Simulation summary

r²SCAN gives HfTiSi (101) (P4/nmm) (9.9 Å slab) an electron work function of 3.1 eV.

r²SCAN predicts that HfAuAg (110) (P4/mmm) (7.5 Å slab) has an electron work function of 4.4 eV.